Simulation summary

Task: estimate the PBEsol result for RuCo5Al6 (Cmmm, orthorhombic).
Answer: theoretical Eg 0.00 eV